Computed values

Task: estimate the HSE result for orthorhombic BaLuNbO$_5$ (space group Amm2).
Answer: mean atomic volume 14.6 Å^3/atom